Calculated properties

Within PBEsol, In2SeS in P2/m (remark: doubtful: it relaxed to a cell whose proportions differ from the given one's by over 8%) is found to have a formation energy from the elements of -0.49 eV/atom. Within PBEsol, Ta4Nb4CoRu in Cmmm, No. 65 (remark: doubtful: it relaxed to a cell whose proportions differ from the given one's by over 8%) is found to have a formation energy from the elements of -0.13 eV/atom.